Computed values

* electron-impact cracking of ReO(NH$_2$) gas to ReO⁺ + NH$_2$ + 2e⁻: PBE0-D3(BJ)//ωB97X-D3(BJ) (remark: not checked against measurements; a ground state's spin is unsure) minimum energy thermochemically required for the reaction at 0 K 12.57 eV